With ωB97M-V//ωB97X-D3(BJ), we obtain for the GeCl(OH) + Cl channel of gas-phase GeCl2(OH) dissociation (remark: not checked against measurements) a bond cleavage energy at 0 K of 1.76 eV.
Calculations on a C atom (in a molecule with no bond to the surface; bonded to 2 H and 2 C; C-C 1.49 to 1.52 Å) of intact adsorbed butanal on α-cristobalite SiO2(101) with 4.9 single silanols per nm² (coverage 0.61 per nm²) with r2SCAN ΔSCF on r2SCAN+rVV10 geometries (remark: its lab check passed, but had no case like this; at best metastable, as a reacted form is lower) yield a C 1s core ionization energy (relative to the vacuum level of the surface with no adsorbate, calibrated using one experimental peak) of 291.25 eV.
With LC-ωPBE-D3(BJ)/SMD//B3LYP-D4 with no outer waters and a literature proton hydration energy, we obtain for the aqueous-phase deprotonation step [Ni(C6H6O7)(H2O)3] → [Ni(C6H5O7)(H2O)3]⁻ + H⁺ (ligand, in any protonation state: citrate) (remark: the same calculation in ωB97M-V/SMD missed its lab check; the method's mean absolute error on like measurements is 4.1 log units) a negative base-10 logarithm of the acid dissociation constant at 25 °C of 4.5.
Calculations on one impact of a neutral 15 eV He atom on bare W(100) (incident along the normal, on a line that passes 1.81 Å from W at the top and 1.89 Å from W at the top, slab at 0 K) with r²SCAN (remark: not checked against measurements; one trajectory, not a mean) yield a lasting energy change (of the relaxed slab holding the He and whatever left it, at rest, over the untouched slab and the free projectile) of 5.74 eV.
With rev-vdW-DF2, we obtain for CHOH* → HCO* + H* on the Si-terminated C54-TiSi2(111) surface (remark: this method missed its lab check) an activation energy from the adsorbed reactant of 0.53 eV.
With r²SCAN, we obtain for Al-doped Σ7 (21-30)[0001] symmetric tilt grain boundary of hcp Ru (Γ = 1/0.61 atoms/nm²) (remark: this method missed its lab check) a solute binding energy at the most stable site relative to a substitutional site in bulk Ru, negative if bound of -0.75 eV.
With r2SCAN+rVV10, we obtain for the reaction O-[C5H13O2Si]* + MoO2Cl2 → O-MoOCl2(O[C5H13O2Si])* at a full inhibitor layer of trimethoxy(propyl)silane (bound by Si(nPr)(OMe)3 + H* → SiC5H13O2* + CH4O; 2.0 per nm²) on amorphous TiO2 with 4.1 OH/nm² (surface cell area 1.46 nm²) (remark: not checked against measurements; an unconfirmed saddle; one patch of a glass that a learned potential made) a transition-state energy relative to the separated reactants of 0.54 eV and an activation energy from the adsorbed state of 1.87 eV.
With RPBE on rescaled r2SCAN geometries, we obtain for a freestanding [100]-oriented nanowire, 0.96 nm in diameter, of IrAl (#221) (16-atom Al8Ir8 repeat unit) (remark: this method missed its lab check on elements' work functions) an electron work function of 4.44 eV.
With PBEsol ΔSCF on r2SCAN+rVV10 geometries, we obtain for an O atom (bonded to H and C, and to Rh of the surface; donating an H bond to O) of intact adsorbed acetylacetone (enol) on uncovered (111) face of rhodium (adsorbate coverage of 1.01 per nm²) (remark: its lab check passed, but had no case like this) an O 1s BE (vs. E_F, one-point calibration to experiment) of 532.23 eV.
With r²SCAN, we obtain for a Ga atom (bonded to 5 O; 3.64 Å from the defect) at an O vacancy holding two H (charge +2; as one H on metal and a hydroxyl; the missing O was bonded to 1 Ga and 3 Zn; nearest metals Ga at 1.7 Å, Zn at 2.1 Å, Zn at 2.2 Å, Zn at 2.7 Å and Ga at 3.0 Å) in amorphous phase of In-Ga-Zn-O with 1:3:2 cation stoichiometry (remark: not checked against measurements; a learned potential made the glass; includes a lasting rearrangement of the glass; without the cell's charged background, about 0.2 eV higher per unit of positive charge; with the core hole its sign may differ) an initial-state contribution to the Ga 1s binding energy shift from the average over Ga atoms in the defect-free film of -0.36 eV and an initial-state contribution to the Ga 1s binding energy shift, referenced to the same atom with no defect present of -0.28 eV.
Calculations on an O atom (bonded to 1 In and 2 Zn at 1.91 to 2.13 Å) in amorphous In-Ga-Zn oxide (In:Ga:Zn = 4:2:3) (defect-free, quenched sample 4) with r²SCAN (remark: such values missed their lab check; a learned potential made the glass) yield a ¹⁷O quadrupole coupling C_Q (eQV_zz/h) of 4.09 MHz and an EFG asymmetry parameter η of 0.86.
With HSE06 ΔSCF on r2SCAN+rVV10 geometries, we obtain for a C atom (bonded to O and 2 C, and to O of the surface) of intact adsorbed hexafluoroacetylacetone (enol) on hydroxylated m-HfO2(-111) with terminal and bridging OH coverages of 2.3 and 2.3 nm⁻² (adsorbate coverage of 0.76 per nm²) (remark: not checked against measurements; at best metastable, as a reacted form is lower; a bond of the surface opens) a C 1s binding energy shift relative to C bonded to O and 2 C in gas-phase Hhfac (heavy-atom neighbors at 1.31, 1.36 and 1.52 Å) of -0.18 eV.
Calculations on gaseous WHCp2Cl with ωB97X-D3(BJ) yield a molecular dipole moment of 4.78 D.
Calculations on gaseous ZrCl2I⁻ (triplet, anion of: dichloroiodozirconium) with ωB97M-V//ωB97X-D3(BJ) (remark: the singlet is spin-contaminated, so the true gap may differ much; a ground state's spin is unsure) yield an E(singlet) − E(triplet) of 0.06 eV.
Calculations on an O atom (bonded to 2 Ga and 1 Zn; 2.84 Å from the defect) at interstitial H (charge -1; as a hydroxyl; nearest metals Ga at 2.3 Å, Ga at 2.5 Å, Ga at 2.6 Å, Zn at 3.1 Å and Zn at 3.1 Å) in amorphous Ga-Zn oxide (Ga:Zn = 1:2) with r²SCAN (remark: such values missed their lab check; a learned potential made the glass; metals trap two of the electrons, and in HSE06 such forms are almost never as stable as charge +1; the sign means little, as η is near 1) yield a ¹⁷O quadrupole coupling C_Q (eQV_zz/h) of 4.18 MHz and an EFG asymmetry parameter η of 0.94.
Calculations on the aqueous equilibrium [Si(C2H3O2)(OH)4]⁻ ⇌ [SiO2(C2H3O2)(OH)]²⁻ + H2O + H⁺ (ligand, in any protonation state: acetate) with ωB97M-V/SMD//B3LYP-D4 with no outer waters and a literature proton hydration energy (remark: this method missed its lab check; the method's mean absolute error on like measurements is 4.1 log units) yield a negative base-10 logarithm of the acid dissociation constant at 25 °C of 22.9 and a standard free energy of reaction (ΔG°_r, 25 °C) of 130.6 kJ/mol.
Calculations on randomly placed H atoms on N sites in Ta2N (P-3m1) (3.0 per 100 lattice sites, or 9% of the N sites) with PBEsol yield an rms displacement u_rms of atoms from their lattice sites of 0.02 angstrom and a largest principal strain against the perfect crystal at equal volume (in any cell, uncertain by up to 2 points) of 0.8 %.
Calculations on an O atom (bonded to 3 In and 1 Zn; 3.66 Å from the defect) at an O vacancy (charge 0; the missing O was bonded to 1 In and 3 Zn; nearest metals In at 1.5 Å, Zn at 2.0 Å, Zn at 2.1 Å, Zn at 2.2 Å and Ga at 3.9 Å) in amorphous form of InGaZnO4 with LAK on r2SCAN geometries (remark: such values missed their lab check; a learned potential made the glass) yield a ¹⁷O quadrupole coupling C_Q (eQV_zz/h) of 2.38 MHz.
With PBE0-D3(BJ)/SMD//B3LYP-D4 with no outer waters, we obtain for the formation of [In(C4H4O5)(H2O)3]⁺ from [In(H2O)6]³⁺ and C4H4O5²⁻ in aqueous solution with release of 3 H2O (ligand, in any protonation state: L-malate) (remark: the same calculation in ωB97M-V/SMD missed its lab check; the method's mean absolute error on like measurements is 8.8 log units) a base-10 logarithm of the binding constant K at 25 °C of 19.6.
Calculations on the recoil ejection of TiO from the surface of initially bare TiN(100), then modified (N replaced by O: 1.4 per nm²) (kick along the outward normal to the group TiO as a whole with ligands that it shared with its neighbours, which has 4 Ti-N and 4 O-Ti bonds to the surface and whose Ti lies 0.20 Å below the highest atom, 0.71 nm² cell at 0 K) with RPBE on r2SCAN geometries (remark: not checked against measurements) yield an energy cost of removing a neutral TiO group with both fragment and surface held rigid of 10.86 eV.
Calculations on an O atom (bonded to 1 Ga and 3 Zn; 3.43 Å from the defect) at an O vacancy holding one H (charge -1; as H on metal; the missing O was bonded to 4 Zn; nearest metals Zn at 1.5 Å, Zn at 1.7 Å, In at 2.1 Å, Zn at 2.7 Å and Zn at 3.3 Å) in amorphous In-Ga-Zn oxide (In:Ga:Zn = 1:1:4) with r²SCAN (remark: not checked against measurements; a learned potential made the glass; it may ionize in a larger cell; metals trap two of the electrons, and in HSE06 such forms are almost never as stable as charge +1; without the cell's charged background, about 0.2 eV higher per unit of positive charge; with the core hole its sign may differ) yield an initial-state contribution to the O 1s binding energy shift from the average over O atoms in the defect-free film of 0.40 eV and an initial-state contribution to the O 1s binding energy shift, referenced to the same atom with no defect present of 0.06 eV.
With r²SCAN, we obtain for a silicon vacancy near the interface between SiO2 and Si(001) in model 3 (interface 2, 4.8 Å deep in Si, site with Si coordination number 4, μ_e at the VBM of Si, Si as the atomic reservoir) (remark: one site in one model; a nearby site is lower; a lower state of another sort isn't counted; not converged with the cell's size; not checked against measurements) an E^f (q = +1) of 3.32 eV.
Calculations on In_{C} in diamond (C) (q = -1, n_def = 1 × 10²⁰ cm⁻³, no scattering by free carriers) with PBEsol (partly with r2SCAN force constants) + T-matrix and Boltzmann transport (remark: the same calculation in r2SCAN missed its lab check on dopants that give free carriers; from a small supercell, whose images affect the defect strongly) yield a phonon thermal conductivity at room temperature with mean free paths limited to 20 nm by boundary scattering of 63.2 W m⁻¹ K⁻¹, a phonon thermal conductivity at room temperature with mean free paths limited to 100 nm by boundary scattering of 167 W m⁻¹ K⁻¹ and a phonon thermal conductivity at room temperature with mean free paths limited to 1000 nm by boundary scattering of 298 W m⁻¹ K⁻¹.
With r2SCAN+rVV10 with HSE06 band edges, we obtain for Sn on Al's site in AlSb (F-43m) (in the growth that favours it most, with chemical potentials relative to the elements of -0.01 eV for Sn and -0.48 eV for Al) (remark: not checked against measurements) a ΔE_f(q = +1) with the Fermi energy at the VBM of -0.48 eV, a ΔE_f(q = -1) with the Fermi energy at the VBM of 2.62 eV and an E_form (E_F at midgap) of 0.40 eV.
With ωB97M-V//r2SCAN+rVV10, we obtain for SO2 adsorbate on dimerized Si0.5Ge0.5(100), 2×1 reconstruction, every dimer atom carrying exactly one H (0.82 intact molecules per nm²) (remark: not checked against measurements; one random arrangement of the alloy) an adsorption energy (negative if bound) of -0.25 eV.
Calculations on a two-atom system of uncharged S and Fe in free space (energies in the center-of-mass system, collision at zero impact parameter, lowest state found) with scalar-relativistic ωB97M-V (remark: not checked against measurements) yield a r_min at 1 eV of 1.558 angstrom, a r_min at 3 eV of 1.497 angstrom, a r_min at 10 eV of 1.342 angstrom, a r_min at 30 eV of 1.137 angstrom, a r_min at 100 eV of 0.885 angstrom and a r_min at 300 eV of 0.687 angstrom.
Calculations on C impurity on an interstitial site at the 35.4° Σ27 (1 -4 1)/(-11 -4 5) asymmetric boundary in bcc Mo (site no. 2 of 67 in order of increasing energy from a machine-learning potential, 0.79 solutes per nm²) with PBEsol (remark: not checked against measurements; the solute changed the boundary's structure) yield an energy of segregation from the most favorable bulk Mo site (negative for exothermic segregation) of -2.63 eV.
With LAK with a full core hole on r2SCAN geometries, we obtain for a hydroxyl's O at interstitial H (charge +1) in amorphous In-Ga-Zn oxide (In:Ga:Zn = 5:1:6) (remark: such values missed their lab check; a learned potential made the glass; some sites include a lasting rearrangement of the glass) an O K-edge XAS onset shift vs. the same atom without the defect (mean of 16 sites) of 1.96 eV, a defect-induced shift of the O K-edge XAS onset for the same atom (lowest of 16 sites) of 1.28 eV, a change in onset energy of an atom's O K-edge absorption on introducing the defect, highest of 16 sites of 2.55 eV, a SD (1σ) of the shift in O K-edge XANES onset energy over 16 sites of 0.30 eV, an E_onset(defect) − E_onset(defect-free) for the O K edge of the same atom, averaged over the 8 sites bound to 2 In and 1 Zn of 1.96 eV and an E_onset(defect) − E_onset(defect-free) for the O K edge of the same atom, averaged over the 5 sites bound to 1 In and 2 Zn of 1.82 eV.
With HISS, we obtain for interstitial O in amorphous In-Ga oxide (In:Ga = 2:1) (at a site where it rests at charge 0 as a peroxide ion, with O bonded to Ga at 1.86 Å, In at 2.17 Å, and O bonded to In at 2.22 Å, In at 2.52 Å, Fermi level at the conduction band minimum, against ½O2) (remark: a learned potential made the glass; not checked against measurements, and a related check on crystals missed; a single hole may be bound too weakly; one site in one model; includes a lasting rearrangement of the glass; a lower form of another sort isn't counted) a defect formation energy E^f[X^q] for q = -1 of -0.08 eV.
With a collision-limit estimate on PBE0-D3(BJ), we obtain for the gas-phase reaction [In(OiPr)3]2 → 2 In(OiPr)3 (remark: not checked against measurements) a log10 of the upper limit to the high-pressure-limit rate constant (s⁻¹) at 200 °C of -4.7, a log10 of the upper limit to the high-pressure-limit rate constant (s⁻¹) at 300 °C of -0.5 and a log10 of the upper limit to the high-pressure-limit rate constant (s⁻¹) at 400 °C of 2.4.
Calculations on fragmentation of a free TiCl molecule into the Ti⁻ anion and atomic chlorine upon electron capture with ωB97M-V//ωB97X-D3(BJ) (remark: not checked against measurements) yield a 0 K thermochemical threshold energy of 4.27 eV.
With optB88-vdW//rev-vdW-DF2, we obtain for AlH3Cl* dissociation to AlH2Cl* + H* on the CoAl(110) surface exposing both Al and Co (remark: this method puts whole depositions too far uphill) a reaction energy with each species adsorbed separately of -0.73 eV.